Relaxed structures from a DFT study of Y on Al's site at the threading mixed (a+c) dislocation in AlN (P63mc)

They can include metastable forms and reference structures, such as a clean host or a free molecule. Learned potentials proposed many of the starting structures, and made any amorphous part.

The defect in the dipole's cell (Al335N336Y), relaxed in r2SCAN:
672
Lattice="18.421 -18.8895 1.8583 18.7425 18.8895 -2.6399 0 0 9.9566" pbc="T T T"
N 13.603 11.711 -1.65
N 22.897 11.662 -1.552
N 16.737 11.721 -1.454
Al 27.475 7.262 -1.429
N 19.843 11.694 -1.423
Al 25.933 9.87 -1.281
N 21.565 14.379 -1.282
N 15.386 14.478 -1.336
N 18.495 14.413 -1.241
Al 26.054 4.598 -1.065
Al 24.427 7.222 -1.092
Al 13.525 9.892 -1.103
Al 15.122 7.181 -0.979
Al 22.874 9.88 -1.005
Al 24.461 12.53 -1.026
N 17.312 17.147 -0.967
N 20.389 17.099 -0.976
Al 18.264 7.207 -0.876
Al 21.364 7.207 -0.912
Al 16.669 9.903 -0.923
Al 19.791 9.894 -0.887
Al 15.177 12.633 -0.905
Al 27.909 2.057 -0.774
Al 16.837 4.506 -0.789
Al 19.955 4.518 -0.767
Al 23.024 4.535 -0.847
Al 18.315 12.596 -0.785
Al 21.41 12.573 -0.823
Al 34.492 0.972 -0.651
Al 31.411 1.24 -0.655
Al 24.823 1.891 -0.674
Al 18.678 1.818 -0.574
Al 21.76 1.826 -0.602
Al 16.983 15.324 -0.589
Al 20.078 15.284 -0.574
Al 23.567 -0.865 -0.383
Al 26.604 -0.711 -0.422
N 31.918 4.731 -0.346
Al 18.899 18.005 -0.276
Al 25.418 -3.563 -0.105
Al 9.438 0.45 -0.067
Al 33.42 3.705 -0.114
Y 28.808 -3.228 0.017
N 7.094 4.412 -0.006
N 30.769 -4.418 0.148
Al 6.547 0.777 0.057
Al 3.49 0.866 0.062
Al 27.173 -6.234 0.209
Al 13.18 -3.681 0.231
N 28.939 4.716 0.275
N 8.838 7.095 0.324
Al 5.427 3.536 0.393
N 10.378 4.264 0.496
N 27.422 7.282 0.453
N 10.415 9.906 0.495
N 8.72 -4.66 0.626
Al 8.618 3.43 0.612
Al 30.536 4.027 0.586
N 25.891 9.898 0.603
Al 11.77 -6.367 0.7
Al 30.446 -6.215 0.666
Al 7.195 6.205 0.715
N 11.969 7.105 0.679
N 7.173 -7.265 0.781
N 26.04 4.576 0.816
N 24.406 7.223 0.794
N 13.537 9.912 0.809
N 32.661 -1.622 0.909
Al 29.001 6.456 0.86
N 15.134 7.175 0.932
N 22.848 9.896 0.886
N 24.409 12.569 0.861
Al 10.256 -9.009 0.96
Al 10.273 -3.867 0.991
N 13.679 4.403 0.977
N 23.041 4.514 1.045
N 18.272 7.202 1.027
N 21.363 7.204 0.983
Al 27.465 9.033 1.027
N 16.672 9.913 0.984
N 19.781 9.904 1.012
N 15.17 12.653 1.003
Al 32.28 -3.47 1.124
N 29.621 -1.102 1.135
N 28.025 1.978 1.124
N 16.857 4.487 1.118
N 19.974 4.505 1.133
Al 10.363 6.118 1.064
N 18.293 12.617 1.118
N 21.374 12.6 1.073
Al 8.745 -6.407 1.194
N 5.822 -4.57 1.161
N 34.5 1.011 1.25
N 24.894 1.832 1.226
Al 11.942 8.96 1.232
N 31.39 1.277 1.251
N 12.499 1.608 1.335
N 15.606 1.758 1.32
N 18.703 1.799 1.328
N 21.795 1.806 1.298
Al 25.973 6.364 1.291
N 20.021 15.321 1.326
N 16.923 15.353 1.315
Al 27.603 3.77 1.358
Al 13.559 6.248 1.437
Al 24.405 8.996 1.362
Al 13.543 11.753 1.413
N 7.791 -1.966 1.497
N 20.522 -0.905 1.535
N 23.608 -0.893 1.516
N 26.71 -0.853 1.501
Al 22.925 6.312 1.539
Al 15.091 9.002 1.486
Al 22.91 11.658 1.538
N 4.723 -1.833 1.603
N 11.318 -1.333 1.633
N 14.351 -0.997 1.637
N 17.437 -0.919 1.572
Al 34.253 -0.826 1.599
Al 12.158 3.435 1.551
Al 24.61 3.639 1.634
Al 16.72 6.304 1.61
Al 19.841 6.309 1.638
Al 18.229 9.006 1.594
Al 21.333 8.992 1.554
Al 16.705 11.716 1.617
N 18.846 18.049 1.622
N 22.319 -14.391 1.714
N 19.202 -14.342 1.721
Al 7.382 -3.746 1.725
N 22.343 -3.613 1.743
Al 31.234 -0.609 1.72
Al 15.322 3.577 1.727
Al 19.833 11.686 1.657
Al 15.278 14.445 1.716
N 19.243 -3.613 1.758
N 25.494 -3.595 1.815
N 9.411 0.483 1.795
Al 18.452 3.61 1.781
Al 21.548 3.613 1.752
N 33.369 3.743 1.754
Al 18.45 14.39 1.833
Al 21.543 14.359 1.802
Al 18.835 -17.984 1.94
N 16.154 -14.27 1.869
N 20.93 -11.688 1.874
N 24.078 -11.741 1.942
N 22.55 -9.021 1.945
N 20.941 -6.316 1.881
N 24.068 -6.322 1.929
N 16.175 -3.634 1.864
N 6.556 0.818 1.946
Al 23.386 0.923 1.935
Al 26.532 1 1.865
N 17.836 -11.645 1.963
N 19.432 -8.992 1.958
N 17.846 -6.307 1.96
Al 4.394 -3.642 1.979
Al 14.127 0.831 2.015
N 3.507 0.896 1.96
Al 17.198 0.896 1.996
Al 20.286 0.907 1.977
Al 29.746 1.879 2.045
Al 33.032 1.943 2.006
N 16.348 -8.975 2.121
N 25.695 -9.04 2.08
N 27.218 -6.294 2.128
N 13.154 -3.758 2.098
Al 17.27 17.115 2.104
Al 20.355 17.072 2.099
Al 20.727 -15.3 2.212
N 14.781 -11.591 2.222
N 14.782 -6.339 2.178
Al 19.018 -1.801 2.212
Al 22.104 -1.795 2.187
Al 25.205 -1.762 2.184
Al 11.171 0.521 2.181
Al 17.662 -15.264 2.284
N 28.748 -3.603 2.278
Al 15.947 -1.825 2.285
Al 28.315 -1.703 2.291
Al 9.484 -1.488 2.335
Al 6.339 -1.017 2.279
Al 3.237 -0.925 2.334
N 5.448 3.572 2.3
Al 19.373 -12.583 2.446
Al 22.472 -12.62 2.43
N 13.273 -8.965 2.434
Al 20.816 -4.504 2.382
Al 23.941 -4.493 2.41
Al 12.899 -1.969 2.395
N 30.383 3.691 2.361
Al 20.985 -9.903 2.515
Al 19.408 -7.199 2.526
Al 22.51 -7.209 2.504
Al 17.742 -4.505 2.454
N 8.63 3.434 2.501
Al 16.321 -12.536 2.624
N 11.731 -11.579 2.643
Al 17.903 -9.879 2.612
Al 24.104 -9.935 2.571
Al 25.645 -7.208 2.623
N 11.718 -6.338 2.579
N 30.436 -6.194 2.561
Al 27.127 -4.467 2.618
N 7.223 6.224 2.624
Al 16.349 -7.199 2.687
Al 14.721 -4.55 2.65
Al 8.188 1.591 2.655
Al 5.106 1.742 2.658
Al 2.022 1.798 2.657
N 28.961 6.37 2.74
Al 27.249 -9.951 2.777
N 10.206 -8.985 2.842
N 10.145 -3.657 2.764
Al 31.959 4.572 2.759
Al 14.848 -9.843 2.865
Al 28.805 -7.136 2.914
N 27.426 8.993 2.909
Al 13.314 -12.441 3.01
Al 13.3 -7.201 3.001
N 32.187 -3.451 3.012
N 10.418 6.121 2.986
N 8.689 -6.355 3.073
Al 11.705 -4.55 3.097
Al 30.42 -4.32 3.127
Al 7.097 4.375 3.057
N 11.975 8.953 3.149
Al 11.792 -9.835 3.246
N 27.524 3.686 3.229
N 25.929 6.325 3.176
N 13.585 6.236 3.347
N 24.372 8.976 3.25
N 13.563 11.773 3.327
Al 10.264 -7.238 3.44
N 12.142 3.445 3.444
Al 29.075 4.642 3.426
N 22.888 6.29 3.432
Al 8.808 7.088 3.385
N 15.106 9.005 3.394
N 21.316 8.986 3.449
N 22.895 11.662 3.427
N 34.206 -0.774 3.495
N 24.548 3.608 3.522
N 16.716 6.292 3.514
N 19.818 6.294 3.537
N 18.227 9.006 3.496
N 16.718 11.735 3.527
N 7.282 -3.662 3.59
N 31.248 -0.55 3.602
N 15.3 3.557 3.633
N 21.501 3.584 3.649
Al 10.422 4.294 3.581
Al 27.482 7.25 3.55
Al 10.385 9.913 3.561
N 19.836 11.698 3.556
N 15.305 14.496 3.631
Al 8.836 -4.619 3.745
N 18.418 3.585 3.684
Al 11.95 7.119 3.739
Al 25.936 9.866 3.697
N 18.472 14.418 3.736
N 21.558 14.379 3.697
N 18.85 -17.952 3.842
N 23.322 0.889 3.834
N 26.425 0.982 3.757
N 29.567 1.392 3.821
Al 7.217 -7.245 3.881
N 4.324 -3.595 3.87
N 14.099 0.797 3.91
N 17.16 0.863 3.894
N 20.237 0.875 3.877
N 33.02 2.032 3.888
Al 26.06 4.594 3.916
Al 24.43 7.219 3.886
Al 13.51 9.923 3.857
Al 32.603 -1.674 3.953
Al 13.656 4.447 4.038
Al 15.117 7.191 3.996
Al 22.874 9.879 3.973
Al 24.461 12.528 3.952
N 20.379 17.1 4.001
N 17.288 17.156 4.008
N 20.74 -15.272 4.114
N 18.971 -1.836 4.11
N 22.052 -1.83 4.086
N 25.137 -1.795 4.08
N 28.216 -1.635 4.139
N 11.151 0.551 4.056
Al 23.029 4.53 4.129
Al 18.262 7.21 4.101
Al 21.366 7.206 4.065
Al 16.663 9.912 4.053
Al 19.789 9.896 4.09
Al 15.152 12.651 4.071
N 17.657 -15.236 4.18
N 15.903 -1.865 4.18
N 9.427 -1.385 4.237
N 6.28 -0.964 4.182
N 3.179 -0.878 4.235
Al 27.878 2.042 4.212
Al 16.836 4.508 4.188
Al 19.956 4.518 4.211
Al 18.307 12.6 4.193
Al 21.408 12.573 4.155
N 19.366 -12.566 4.343
N 22.482 -12.597 4.333
Al 5.832 -4.592 4.26
N 17.695 -4.537 4.347
N 20.778 -4.531 4.281
N 23.902 -4.521 4.314
N 12.879 -2.024 4.274
Al 34.485 0.968 4.325
Al 31.437 1.199 4.328
Al 24.835 1.867 4.29
N 20.976 -9.897 4.415
N 19.38 -7.211 4.422
N 22.498 -7.22 4.409
Al 29.552 -0.451 4.447
Al 12.501 1.674 4.405
Al 15.588 1.789 4.395
Al 18.679 1.817 4.403
Al 21.764 1.823 4.374
Al 16.955 15.332 4.376
Al 20.069 15.285 4.402
N 16.29 -12.527 4.511
N 17.876 -9.878 4.505
N 24.114 -9.929 4.479
N 25.653 -7.218 4.537
N 14.657 -4.588 4.534
N 27.065 -4.469 4.519
N 8.137 1.654 4.545
Al 17.363 -17.05 4.564
N 16.301 -7.22 4.577
Al 7.737 -2.042 4.597
Al 17.419 -0.896 4.649
Al 20.497 -0.888 4.613
Al 23.571 -0.873 4.595
Al 26.603 -0.764 4.568
N 1.975 1.842 4.556
N 5.063 1.789 4.558
N 31.832 4.643 4.621
N 27.278 -9.957 4.695
Al 4.689 -1.866 4.681
Al 11.289 -1.212 4.729
Al 14.338 -0.954 4.713
Al 18.891 18.007 4.701
Al 19.236 -14.377 4.804
Al 22.339 -14.419 4.788
N 14.798 -9.871 4.752
N 28.838 -7.138 4.835
Al 19.228 -3.597 4.836
Al 22.315 -3.598 4.813
N 13.239 -12.527 4.888
N 13.241 -7.235 4.885
Al 16.173 -3.609 4.949
Al 25.427 -3.557 4.885
Al 9.437 0.45 4.911
Al 33.395 3.687 4.861
Al 16.197 -14.328 4.959
Al 24.073 -11.75 5.011
Al 17.863 -11.667 5.049
Al 20.943 -11.701 4.952
Al 19.44 -8.993 5.04
Al 22.544 -9.017 5.019
Al 17.85 -6.298 5.044
Al 20.932 -6.305 4.959
Al 24.048 -6.303 5.004
N 11.62 -4.632 4.965
N 30.411 -4.285 5.046
Al 6.546 0.777 5.035
Al 3.487 0.867 5.04
N 7.094 4.413 4.973
N 11.743 -9.875 5.128
Al 25.674 -9.03 5.147
Al 28.619 -3.474 5.108
Al 16.369 -8.983 5.212
Al 27.183 -6.256 5.206
Al 13.18 -3.682 5.21
Al 14.818 -11.642 5.323
N 10.207 -7.274 5.319
Al 14.802 -6.321 5.274
N 28.98 4.647 5.282
N 8.839 7.1 5.303
Al 5.426 3.537 5.371
N 27.435 7.261 5.426
Al 13.314 -8.983 5.53
N 10.377 4.265 5.474
N 10.42 9.921 5.48
Al 30.38 -6.13 5.575
N 8.719 -4.662 5.604
Al 8.617 3.431 5.59
N 25.896 9.89 5.581
Al 11.789 -11.619 5.744
Al 11.77 -6.369 5.679
Al 30.537 3.839 5.697
Al 7.195 6.208 5.693
N 11.968 7.106 5.656
N 7.173 -7.268 5.76
N 26.043 4.578 5.794
Al 29.014 6.412 5.837
N 24.409 7.222 5.772
N 13.543 9.901 5.773
N 24.413 12.566 5.839
Al 10.258 -9.014 5.941
N 32.604 -1.586 5.869
N 15.134 7.171 5.907
N 22.85 9.894 5.864
Al 10.273 -3.869 5.97
N 13.678 4.403 5.955
N 23.032 4.522 6.019
Al 10.363 6.119 6.042
N 18.271 7.202 6.004
N 21.362 7.206 5.96
Al 27.471 9.018 6.003
N 16.673 9.912 5.961
N 19.782 9.904 5.989
N 15.177 12.659 5.989
N 5.82 -4.571 6.14
Al 32.2 -3.423 6.057
N 27.929 1.978 6.086
N 16.855 4.486 6.095
N 19.97 4.506 6.11
N 18.298 12.618 6.096
N 21.377 12.599 6.051
Al 8.746 -6.409 6.172
N 34.482 1.035 6.234
N 31.427 1.421 6.201
N 24.848 1.856 6.187
Al 11.943 8.959 6.209
N 29.546 -0.458 6.295
N 12.498 1.607 6.313
N 15.603 1.758 6.298
N 18.697 1.799 6.305
N 21.779 1.81 6.274
Al 27.604 3.761 6.349
Al 25.977 6.362 6.271
Al 24.408 8.995 6.34
N 20.034 15.322 6.302
N 16.96 15.361 6.281
N 26.571 -0.755 6.427
Al 13.559 6.247 6.415
Al 13.578 11.7 6.395
N 17.317 -17.003 6.462
N 7.79 -1.967 6.475
N 17.432 -0.92 6.55
N 20.509 -0.904 6.513
N 23.574 -0.883 6.493
Al 12.157 3.435 6.529
Al 22.923 6.316 6.516
Al 15.096 8.991 6.463
Al 21.334 8.992 6.532
Al 22.913 11.657 6.516
N 4.719 -1.833 6.581
N 11.317 -1.334 6.611
N 14.349 -0.998 6.615
Al 34.24 -0.808 6.576
Al 24.599 3.654 6.607
Al 16.721 6.302 6.587
Al 19.84 6.31 6.616
Al 18.231 9.004 6.572
Al 16.717 11.71 6.597
Al 19.838 11.684 6.635
N 18.857 18.051 6.598
N 22.316 -14.39 6.692
N 19.195 -14.343 6.7
Al 7.382 -3.748 6.702
N 19.235 -3.615 6.735
N 22.321 -3.613 6.716
Al 31.298 -0.509 6.72
Al 15.321 3.577 6.705
Al 21.543 3.616 6.729
N 33.376 3.794 6.733
Al 15.363 14.449 6.711
N 16.133 -14.282 6.845
N 16.171 -3.636 6.842
N 25.413 -3.565 6.781
N 9.41 0.482 6.774
Al 18.45 3.61 6.759
Al 18.473 14.39 6.812
Al 21.551 14.358 6.78
Al 18.831 -17.984 6.919
N 17.827 -11.651 6.941
N 20.927 -11.689 6.852
N 24.078 -11.739 6.921
N 19.428 -8.995 6.936
N 22.55 -9.021 6.923
N 17.842 -6.312 6.939
N 20.938 -6.318 6.861
N 24.067 -6.317 6.912
N 6.554 0.817 6.925
N 3.505 0.896 6.938
Al 23.362 0.932 6.912
Al 26.442 1.045 6.855
Al 29.577 1.403 6.883
Al 4.391 -3.642 6.957
N 28.493 -3.363 6.966
Al 28.2 -1.519 7.05
Al 14.125 0.831 6.993
Al 17.194 0.895 6.974
Al 20.277 0.908 6.955
Al 33.035 2.01 7.015
N 16.34 -8.985 7.1
N 25.698 -9.03 7.057
N 27.228 -6.265 7.106
N 13.152 -3.76 7.076
Al 17.29 17.118 7.086
Al 20.363 17.072 7.078
Al 20.724 -15.299 7.189
N 14.757 -11.62 7.204
N 14.779 -6.343 7.157
Al 19.01 -1.803 7.19
Al 22.086 -1.795 7.164
Al 25.165 -1.737 7.17
Al 11.17 0.52 7.159
Al 17.651 -15.265 7.261
Al 15.944 -1.826 7.263
Al 9.484 -1.488 7.312
Al 6.338 -1.018 7.257
Al 3.234 -0.925 7.312
N 5.448 3.571 7.278
Al 19.369 -12.584 7.424
Al 22.471 -12.619 7.408
N 13.267 -8.973 7.412
Al 17.737 -4.508 7.432
Al 20.804 -4.506 7.361
Al 23.907 -4.488 7.392
Al 12.898 -1.97 7.373
Al 20.983 -9.904 7.493
Al 24.107 -9.931 7.549
Al 19.406 -7.202 7.504
Al 22.509 -7.211 7.483
N 30.479 -6.185 7.517
Al 27.049 -4.391 7.518
N 8.63 3.434 7.479
N 30.408 3.768 7.47
Al 16.312 -12.544 7.603
N 11.723 -11.596 7.618
Al 17.899 -9.883 7.59
Al 25.653 -7.193 7.606
N 11.718 -6.342 7.557
Al 14.718 -4.552 7.629
Al 8.187 1.591 7.633
Al 5.105 1.742 7.636
Al 2.02 1.799 7.635
N 7.224 6.224 7.602
Al 16.345 -7.206 7.665
N 10.146 -3.659 7.742
Al 31.965 4.639 7.749
N 28.949 6.404 7.713
Al 14.838 -9.86 7.842
Al 27.251 -9.943 7.756
N 10.208 -8.992 7.821
Al 28.812 -7.11 7.892
N 27.421 9.001 7.885
Al 13.283 -12.5 7.981
Al 13.298 -7.207 7.979
N 32.296 -3.425 7.96
Al 7.097 4.374 8.035
N 10.418 6.119 7.964
N 8.691 -6.358 8.051
Al 11.704 -4.553 8.075
N 11.98 8.95 8.126
Al 11.79 -9.851 8.226
N 27.513 3.697 8.211
N 25.925 6.331 8.157
N 24.371 8.979 8.229
Al 30.845 -4.516 8.269
N 13.586 6.233 8.326
Al 10.265 -7.243 8.418
N 12.141 3.444 8.422
Al 29.055 4.667 8.369
N 22.885 6.293 8.41
Al 8.809 7.088 8.362
N 15.117 8.987 8.373
N 21.317 8.986 8.427
N 34.232 -0.766 8.47
N 24.536 3.622 8.498
N 16.719 6.287 8.492
N 19.819 6.293 8.516
N 18.232 9.001 8.474
Al 10.388 9.915 8.534
N 7.284 -3.663 8.567
N 31.304 -0.518 8.578
N 15.3 3.556 8.611
N 21.498 3.586 8.628
Al 10.422 4.293 8.56
Al 8.837 -4.622 8.722
N 18.418 3.585 8.662
Al 11.949 7.116 8.717
N 18.844 -17.95 8.82
N 4.329 -3.597 8.847
N 28.136 -1.347 8.843
N 23.318 0.899 8.816
N 26.399 1.047 8.759
N 29.582 1.412 8.78
Al 7.221 -7.251 8.858
N 14.098 0.797 8.888
N 17.159 0.863 8.873
N 20.235 0.876 8.856
N 33.024 2.056 8.901
Al 32.643 -1.645 8.972
N 11.151 0.551 9.034
Al 13.656 4.445 9.017
N 20.74 -15.272 9.092
N 18.97 -1.835 9.089
N 22.049 -1.826 9.066
N 25.135 -1.771 9.077
N 17.658 -15.229 9.157
Al 5.836 -4.594 9.237
N 15.903 -1.864 9.159
N 9.428 -1.386 9.216
N 6.283 -0.964 9.159
N 3.185 -0.878 9.212
N 19.369 -12.563 9.321
N 22.483 -12.598 9.31
N 17.695 -4.535 9.326
N 20.772 -4.529 9.261
N 23.88 -4.514 9.299
N 12.879 -2.023 9.252
N 20.978 -9.897 9.393
N 19.381 -7.209 9.4
N 22.497 -7.221 9.387
N 26.984 -4.488 9.417
Al 29.548 -0.416 9.372
Al 12.5 1.674 9.384
Al 15.588 1.789 9.373
Al 17.361 -17.043 9.543
N 16.3 -12.511 9.489
N 17.88 -9.872 9.482
N 24.115 -9.931 9.456
N 25.652 -7.226 9.516
N 14.657 -4.586 9.512
N 8.138 1.653 9.523
N 1.979 1.842 9.534
N 5.065 1.788 9.535
N 16.304 -7.214 9.553
Al 7.739 -2.043 9.574
Al 17.419 -0.895 9.628
Al 20.495 -0.886 9.592
N 27.281 -9.955 9.673
N 14.804 -9.853 9.726
Al 4.693 -1.867 9.659
Al 11.29 -1.212 9.707
Al 14.338 -0.954 9.691
Al 19.239 -14.374 9.781
Al 22.339 -14.419 9.766
N 28.858 -7.116 9.812
Al 19.225 -3.595 9.815
Al 22.306 -3.593 9.796
Al 16.209 -14.308 9.939
N 13.252 -12.478 9.857
Al 20.945 -11.7 9.93
N 13.242 -7.23 9.863
Al 20.934 -6.303 9.937
N 11.62 -4.629 9.943
Al 16.173 -3.607 9.927
Al 24.073 -11.751 9.989
Al 17.871 -11.659 10.028
Al 19.443 -8.99 10.018
Al 22.546 -9.017 9.997
Al 17.852 -6.294 10.022
Al 24.049 -6.302 9.978
N 11.743 -9.862 10.107
Al 25.674 -9.033 10.125
Al 16.375 -8.974 10.188
Al 14.828 -11.619 10.292
N 10.206 -7.27 10.297
Al 14.804 -6.318 10.251
Al 13.316 -8.976 10.506
Al 11.787 -11.607 10.715
N 17.322 -16.998 11.44
